Compound	Space group	System	Functional	Remark	Result
gaseous SbH(iPr)2	-	name: hydridodiisopropylantimony	r2SCAN-D4//ωB97X-D3(BJ)	not checked against measurements; the ion is at best metastable	AEA -0.48 eV; vertical electron detachment energy of the anion 0.46 eV
α-cristobalite SiO2(101) slab bearing 4.9 single silanols (≡Si-OH) per square nanometer of surface	-	band of the O-H stretch of weakly hydrogen-bonded OH bonded to Si (the higher in wavenumber of 2 such; 2 modes per cell) at the reacting site before the step O-H* + SiMe3(OEt) → O-SiMe2(OEt)* + CH4, 1.6 nm² supercell	rev-vdW-DF2	-	mean bond length ⟨r⟩ of the stretching bonds 0.976 Å
P-on-Si substitutional center near the interface of SiO2 with the polar basal planes of 4H-SiC	-	2.3 Å into the amorphous SiO2 from interface 2, the C face, (000-1), of 4H-SiC against SiO2, at a site bonded to 1 C + 3 O	TASK	one site in one model; a metastable level in HSE06; the same calculation in HSE06 missed its lab check	defect level (0/-1) above EV of 4H-SiC 1.81 eV
amorphous Si3N4 with NH2 and NH surface densities of 4.3 and 4.3 nm⁻²	-	etch step (*N)SiF3 + HF(g) + H2O(g) → *NH + H2O(g) + SiF4(g) (HF breaking the last Si-N back bond, with H2O as the proton's relay; once the site has reacted with 2 HF), reacting Si initially has nearest neighbors F at 1.57, 1.58 and 1.59 Å and N at 1.68 Å and loses its bond to the one at 1.68 Å, 1.16 nm² cell	r2SCAN+rVV10	its edge-sharing tetrahedra may be unusually reactive; one patch of a glass that a learned potential made; one site of one small amorphous model; the reference surface relaxed to a lower form; the surface is metastable, as it has a lower form	highest occupied orbital energy ε_HOMO of the slab relative to E_vac (post-step, any volatile product removed) -4.79 eV; lowest unoccupied orbital energy ε_LUMO of the slab relative to E_vac (post-step, any volatile product removed) -0.76 eV; outward surface dipole change per cell from before to after the step, with any gas-phase product removed 0.20 e Å
Al7GaN8	Cm	point defect Au_Al, chemically ordered alloy, 2a site, 4 N neighbors, mean bond length 1.90 Å	r2SCAN	the spin is unsure	unpaired-electron count n_unp at a net charge of +2 2; unpaired-electron count n_unp at a net charge of +1 3; unpaired-electron count n_unp at a net charge of 0 2; unpaired-electron count n_unp at a net charge of -1 1; unpaired-electron count n_unp at a net charge of -2 0.0; Au site-projected magnetic moment inside the PAW augmentation sphere, defect charge +2 0.48 μB
rhombohedral AlLaO3	-	vanadium at the Al position, spin magnetic moments of 0 and 1 μB in charge states +2 and +1, respectively	HSE06	the carrier changes its orbital on the way; from an extrapolated curve; such barriers missed their lab check, and real ones can be far lower	height of the crossing point above the initial-state minimum in the configuration coordinate diagram, electron capture at q = +2 2.32 eV
SiH2F2(ads) → SiHF2(ads) + H(ads) on the Rh(211) surface	-	-	rev-vdW-DF2	this method missed its lab check; it probably has a faster way to split; no saddle, as the path falls straight to the products; a reactant or product has no intact minimum; further bonds break past the saddle	energy of the highest point on the proposed path relative to the gas-phase reactant -1.89 eV
ZrHfO4	Pc	nearest-neighbor Si_Hf–Si_Hf pair, polar orthorhombic phase, Hf and Zr in alternate (001) planes, charge -1, spin 1/2, about C1 symmetry, nucleus: Hf with 7 O at 2.01 to 2.27 Å, 3.42 Å from the atom with the most spin	r2SCAN on HSE06 geometries	hardly checked against measurements for such a metal; this charge is never the stable one; the isotropic part lacks core polarization	isotropic hyperfine coupling constant of ¹⁷⁷Hf -15.9 MHz; ¹⁷⁷Hf anisotropic hyperfine parameter b (A∥ = a + 2b) 2.44 MHz